Simulation summary

| Formula | Symmetry | Case | Method | Remark | Result |
|---|---|---|---|---|---|
| Pt3ZrSe5Te3 | P3m1, No. 156 | shear strain of +1.5% between the [11-20] and [1-100] directions | HSE06 | - | theoretical electronic band gap 0.00 eV |
| Sn4ReNb3W4 | Amm2, No. 38 | - | SG4 | - | density of states within about 0.4 eV of the Fermi energy 0.570 states/eV per atom |
| TiW2Se6 | P-6m2, No. 187 | - | rVV10 | - | enthalpy of formation -0.60 eV atom⁻¹ |
| Mg7S5Se2 | R-3m, No. 166 | - | HSE06 | - | mean atomic volume 18.2 Å³ per atom |
| CuPt5 | Amm2, No. 38 | - | PBEsol | - | density of states within about 0.2 eV of the Fermi energy 1.561 states/eV per atom; relative energy vs. the Cmmm polymorph 81.16 meV atom⁻¹ |
| Al2Mn2Ba | I4/mmm, No. 139 | - | PBEsol+SOC | - | theoretical electronic band gap 0.00 eV |
| ordered YAs0.125P0.375Sb0.5 | I4/mmm, No. 139 | - | r2SCAN | - | mean atomic volume 26.8 Å³ per atom |
| Zr2HfS6 | P-3m1, No. 164 | - | LAK | - | theoretical electronic band gap 0.42 eV |
| ScCsSe2 | C2/c, No. 15 | - | DD-r2SCANH | - | theoretical direct band gap 4.058 eV |
| FeCuLuBaO5 | P4mm, No. 99 | uniaxial strain ε = +1.5% along [110] | MS-PBEl | not the ground state | density of states within about 0.2 eV of the Fermi energy 0.127 states/eV per atom; degree of spin polarisation around E_F 15.23 %; largest local spin magnetic moment μ_spin 3.956 Bohr magnetons |
| Al2Ir2FeMnTa2 | P-4m2, No. 115 | - | PBEsol | - | enthalpy of formation -0.60 eV atom⁻¹ |
| chalcopyrite CdSiAs2 | I-42d, No. 122 | (100) biaxial strain, ε = -1.5% | PBEsol | - | m_e* 0.05 mₑ |